Simulation summary

HSE06 on r²SCAN geometries predicts that an O atom (neighbours Zn at 1.86 Å (which has 3 O), Ga at 1.90 Å (4 O), Ga at 1.90 Å (4 O); 3.92 Å from the defect) at an O vacancy (charge +2; the missing O was bonded to 2 Ga and 1 Zn; nearest metals Ga at 2.0 Å, Ga at 2.3 Å, Zn at 2.5 Å, Ga at 3.1 Å and Ga at 3.4 Å) in amorphous ternary oxide containing gallium and zinc in a mole ratio of 2 to 1 (remark: such values missed their lab check; a learned potential made the glass; includes a lasting rearrangement of the glass) has a quadrupole coupling C_Q of ¹⁷O of 5.01 MHz and a field-gradient asymmetry η of 0.37.
r2SCAN predicts that an O atom (bonded to 1 In and 2 Ga; 2.90 Å from the defect) at an O vacancy holding two H (charge 0; as one H on metal and a hydroxyl; the missing O was bonded to 3 In; nearest metals In at 2.0 Å, In at 2.2 Å, In at 2.3 Å, Zn at 3.0 Å and In at 3.2 Å) in amorphous InGaZnO4 (remark: not checked against measurements; a learned potential made the glass; includes a lasting rearrangement of the glass; with the core hole its sign may differ) has an initial-state O 1s binding-energy shift (relative to its element's mean in the defect-free film) of 0.54 eV and an initial-state O 1s binding-energy shift (relative to the same atom without the defect) of 0.04 eV.
r²SCAN+rVV10 gives the reaction O-Cu(dmap)* + N2H4 → O-Cu(NHNH2)* + Hdmap (co-reactant's ligand exchange; following O-H* + Cu(dmap)2 → O-Cu(dmap)* + Hdmap; the grafted Cu is bonded to one O and one OH of the surface; dmap = 1-dimethylamino-2-propoxo) on α-cristobalite SiO2(101) terminated by 4.9 non-geminal single silanol groups per nm² (1.63 nm² supercell) (remark: the reference surface relaxed to a lower form) a Bader charge of the reacting Cu atom at the transition state of 0.94 e, a Bader charge of the reacting O atom at the transition state of -1.22 e and a Bader charge of the reacting H atom at the transition state of 0.56 e.
r²SCAN molecular dynamics gives the recoil ejection of H2O from the surface of HF-modified (5.4 nm⁻²) reconstructed a-Al2O3 surface with OH (1.136 eV recoil of H2O as a whole along the outward surface normal, no covalent bonds to the surface, O 0.96 Å below the highest atom, 1.11 nm² cell, 0 K, single trajectory) (remark: may be off, as the trajectory didn't conserve energy well; a learned potential made the glass) a gain in potential energy (at 16.3 fs) of 0.24 eV, a gain in potential energy (at 32.8 fs) of 0.44 eV, a gain in potential energy (at 52.3 fs) of 0.58 eV, a gain in potential energy (at 74.8 fs) of 0.67 eV, a gain in potential energy (at 98.8 fs) of 0.77 eV and a gain in potential energy (at 125.8 fs) of 0.85 eV.
transition-state theory with Eckart tunneling on CCSD(T)//ωB97X-D3(BJ) predicts that the reaction of VCl4 with CH3OH to form V(CH3O)Cl3 and HCl in the gas phase (remark: the same calculation in ωB97M-V missed its lab check on rates; its basis overbinds saddles with such heavy atoms, so the barrier is probably too low) has a log10 of the rate constant in cm³ molecule⁻¹ s⁻¹ (100 °C, high-pressure limit) of -16.2, a log10 of the rate constant in cm³ molecule⁻¹ s⁻¹ (200 °C, high-pressure limit) of -15.6, a log10 of the rate constant in cm³ molecule⁻¹ s⁻¹ (300 °C, high-pressure limit) of -15.2 and a log10 of the rate constant in cm³ molecule⁻¹ s⁻¹ (400 °C, high-pressure limit) of -14.9.
PBEsol gives elemental silicon (Si) (space group No. 194) (hexagonal-diamond structure, in tension along [2-1-10], other stresses relaxed) (remark: not checked against measurements) an engineering tensile strain at the peak stress of 19.1 %.
r2SCAN gives an Os dopant on a C site in hafnium(IV) carbide (HfC) (space group No. 225) (remark: not checked against measurements) a solution energy (against bulk Os and diamond) of 7.97 eV.
HSE06 ΔSCF on r²SCAN+rVV10 geometries gives a C atom (in C4H9S; bonded to 2 H and 2 C; one of 2 alike) of reacted BuSH (split into C4H9S (on Zr) and H (on O)) on hydroxylated monoclinic ZrO2(-111), with 4.5 bridging OH per nm² (coverage 0.75 per nm²) (remark: not checked against measurements; other products may be lower) a core-level C 1s binding-energy shift (relative to C bonded to 2 H and 2 C in gaseous BuSH, the lower in binding energy of 2 such) of -1.52 eV.
r²SCAN on HSE06 geometries gives a complex of a S dopant on an O site and a Sc dopant on a Hf site in monoclinic hafnium(IV) oxide (space group No. 14) (charge 0, spin 1/2, on the O site with 3 Hf at a mean 2.08 Å, about C1 symmetry, nucleus: Hf with 6 O at 2.07 to 2.19 Å and 1 S at 2.44 Å, 2.44 Å from the atom with the most spin) (remark: this charge is never the stable one) a net spin on the atom (in its Voronoi cell) of -0.003 electrons.
BEEF-vdW + harmonic transition-state theory on rescaled rev-vdW-DF2 geometries and vibrations gives B diffusion into the Si/Ti-terminated TiSi(210) surface (axes b < c < a, 1.0 B atoms/nm², from its most stable site up to 2.15 Å deep to that 2.15 to 4.3 Å deep) (remark: not checked against measurements; run without spin, though it may be magnetic; a host atom moved far off its site) a log10 of the rate constant in s⁻¹ (200 °C) of -18.1, a log10 of the rate constant in s⁻¹ (300 °C) of -12.7 and a log10 of the rate constant in s⁻¹ (400 °C) of -8.9.
LAK + Landauer transport gives fluorite CoSi2 Σ3 (112)[1-10] symmetric tilt grain boundary with P replacing Co (0.96 at/nm² of solute) (remark: the same calculation in r2SCAN missed its lab check on pure metals' clean boundaries; may not be converged) a specific resistance added to the clean boundary's of -0.38 fΩ m², a specific resistance of 1.43 fΩ m², a mean electron reflection probability of 53.5 % and a Landauer conductance per area of 0.3745 ×10¹⁵ S/m².
harmonic transition-state theory on optB88-vdW//rev-vdW-DF2 predicts that the reaction Si2Cl6* → SiCl2SiCl3* + Cl* on Si-terminated IrSi(011) (axes b < a < c) precovered with 3.8 PF3 per nm² (1.57 nm² cell) (remark: the same calculation in rev-vdW-DF2 missed its lab check on clean surfaces' barriers; the saddle has no imaginary mode on a rigid slab; the saddle is mainly another motion than the bond's breaking; may be too fast, as any rise to the separated fragments isn't counted) has a log10 of the forward rate constant in s⁻¹ (200 °C) of -2.1, a log10 of the forward rate constant in s⁻¹ (300 °C) of 0.4, a log10 of the forward rate constant in s⁻¹ (400 °C) of 2.1 and a log10 of the reaction probability per collision from the gas (300 °C, if the layer doesn't block it) of -10.4.
RPBE ΔSCF on r²SCAN+rVV10 geometries gives a C atom (bonded to 3 H and N; one of 8 alike) of intact adsorbed Zr(NMe2)4 on clean (111) surface of iridium (surface concentration Γ = 0.98 nm⁻²) (remark: not checked against measurements) a core-level C 1s binding-energy shift (relative to C bonded to 3 H and N in gaseous Zr(NMe2)4, a mean over 8 such atoms, after adding the adsorbate-free surface's work function) of -0.81 eV.
r²SCAN+rVV10//rev-vdW-DF2 gives the reaction MoBr4* → MoBr3* + Br* on Mo(110) precovered with 14.3 Al per nm² (1.12 nm² cell) (remark: the same calculation in rev-vdW-DF2 missed its lab check on clean surfaces' barriers) an energy of the transition state relative to the gas-phase reactant of -3.64 eV.
r²SCAN-D4/SMD//B3LYP-D4 with 12 explicit outer waters gives the substitution step from [CrO2(OH)2] + C6H8O7 to [CrO2(C6H7O7)(OH)] + H2O in water (ligand, in any protonation state: citrate) (remark: not checked against measurements, and ωB97M-V/SMD's mean absolute error on binding constants is 2.5 log units; a species often fell apart among outer waters) a log10 of the equilibrium constant at 25 °C of -3.2.
ωB97M-V//r²SCAN+rVV10 gives the reaction B(C2H5)3(g) + H* → B(C2H5)2* + C2H6(g) (exchange with a surface group; the molecule's C atom bonds to the surface group's H atom, and the rest of the molecule stays on the surface) at a surface N atom on H/GaN(000-1) (θ(H) = 3/4, in-plane cell area 1.05 nm²) (remark: not checked against measurements) an activation barrier (from the adsorbed state) of 2.35 eV, a transition-state energy (relative to the separated reactants) of 1.63 eV, a reverse barrier (from the adsorbed products) of 3.04 eV and an overall barrier (largest rise from any state to a later one, desorption included) of 2.35 eV.
DD-PBE0 predicts that H interstitial in amorphous In-Ga-Mg-O (In:Ga:Mg = 1:1:1) (site-averaged) (remark: a learned potential made the glass; not checked against measurements) has a transition level below conduction band (+1/-1, counting only the hydride at -1) of -0.04 eV.
LDA gives polar o-phase ZrO2 (Pca21, No. 29) with anion-site fractions of 3.12% N and 3.12% Cl (homogeneous switching, Pca2_1 → Pbcm → Pca2_1 with O crossing the cation planes, stress-free Zr32O60N2Cl2 cell) (remark: not checked against measurements) a switching barrier of 113.6 meV per formula unit, an energy of the reversed state relative to the start, with the dopants left in place of 6.2 meV per formula unit and a spontaneous polarization (half the charge switched along c) of 62.2 μC/cm².
PW6B95-D3(BJ)//ωB97X-D3(BJ) predicts that the reactant complex of the gas-phase ligand exchange B(CH3)3 + SiH3N(CH3)2 → B(CH3)2(N(CH3)2) + SiH3CH3 (2S+1 = 1) (remark: not checked against measurements) has an enthalpy at 298 K relative to the separated reactants of -40.0 kJ/mol.
HISS gives Fe on Ga's site near the interface of Si3N4 on the polar faces of GaN (3.2 Å into the GaN from interface 1, the Ga face, (0001), of GaN against Si3N4) (remark: one site in one model; shallow levels aren't counted) a stable charge with the Fermi level at the VBM of GaN of 0.00 e and a stable charge with the Fermi level at the CBM of GaN of -1 e.
HSE06 predicts that a near-interfacial Al atom occupying one Si site in a stack of SiO2 on the polar planes of 4H-SiC (5.9 Å from interface 1 toward the 4H-SiC bulk, Si face (0001) of 4H-SiC in contact with SiO2, C-coordinated site, CN = 4) (remark: one site in one model; shallow levels aren't counted) has a stable charge with the Fermi level at the VBM of 4H-SiC of 0.00 e and a stable charge with the Fermi level at the CBM of 4H-SiC of -1 e.
PBE0-D3(BJ)//ωB97X-D3(BJ) gives the gas-phase dissociative electron attachment e⁻ + RhCp(CO)(thf) → Rh(CO)(thf)⁻ + Cp (thf: tetrahydrofuran) (remark: not checked against measurements) a thermochemical threshold energy at 0 K of 2.02 eV.
optB88-vdW//rev-vdW-DF2 gives AlHCl2* on Al-terminated D0₂₃ (tI16) ZrAl3(110) (remark: the same calculation in rev-vdW-DF2 missed its lab check on binding energies) a harmonic free energy of adsorption at 10 Pa (200 °C) of -0.81 eV, a harmonic free energy of adsorption at 10 Pa (300 °C) of -0.55 eV and a harmonic free energy of adsorption at 10 Pa (400 °C) of -0.30 eV.
r2SCAN gives ZrO2 in the polar orthorhombic (Pca2₁) phase with anion-site N (3.12%) and compensating vacancies on 1.56% of the O sites ((111) film, biaxial strain of 0%, Zr32O61N2 cell, homogeneous reversal via Pbcm in which oxygen passes through the cation planes) (remark: the same calculation in r2SCAN+rVV10 missed its lab check; real films switch at far lower fields) an intrinsic coercive field from the path's steepest slope (forward) of 15.9 MV/cm and an intrinsic coercive field from the path's steepest slope (backward) of 15.0 MV/cm.